Calculated properties

1. As–Re pair (neutral atoms, isolated), lowest state found, impact parameter b = 0, vs. Ecm: scalar-relativistic LDA (remark: not checked against measurements; lacks spin-orbit coupling, which matters here) distance of closest approach at 1 eV 1.715 Å, distance of closest approach at 3 eV 1.668 Å, distance of closest approach at 10 eV 1.554 Å, distance of closest approach at 30 eV 1.383 Å, distance of closest approach at 100 eV 1.131 Å
2. H–Bi pair (neutral atoms, isolated), lowest state found, impact parameter b = 0, vs. Ecm: scalar-relativistic ωB97M-V (remark: not checked against measurements; lacks spin-orbit coupling, which matters here) distance of closest approach at 1 eV 1.277 Å, distance of closest approach at 3 eV 1.194 Å, distance of closest approach at 10 eV 1.026 Å, distance of closest approach at 30 eV 0.815 Å, distance of closest approach at 100 eV 0.574 Å
3. Si–Mo pair (neutral atoms, isolated), lowest state found, impact parameter b = 0, vs. Ecm: scalar-relativistic ωB97M-V (remark: not checked against measurements) distance of closest approach at 1000 eV 0.520 Å, distance of closest approach at 3000 eV 0.3488 Å
4. Si–Ta pair (neutral atoms, isolated), lowest state found, impact parameter b = 0, vs. Ecm: scalar-relativistic Hartree-Fock (remark: not checked against measurements) distance of closest approach at 300 eV 0.796 Å, distance of closest approach at 1000 eV 0.561 Å, distance of closest approach at 3000 eV 0.3915 Å